According to HSE06, La3Rh18Ga2Si10 [C2] (close pair) has an electronic density of states near the Fermi level (within about 0.4 eV) of 0.276 states/eV per atom.

According to r2SCAN+D3(BJ)-ATM, the (101̄1) surface plane of Rh₃Al₄ [R3̄m] (10.7 Å slab) has an electronic density of states near the Fermi level (within about 0.2 eV) of 0.456 states/eV per atom.

According to HISS, a (10-10) film of MoVC2 (about 10 Å thick, with Si for the outermost C) has an electronic density of states near the Fermi level (within about 0.2 eV) of 0.549 states/eV per atom.

At the r2SCAN level, a neutral Ge vacancy defect (site 1 of 2) in La₅Ge₂Te [Fmmm] (vs. pure elements, 32 atoms/cell) shows a ΔEf of 2.73 eV.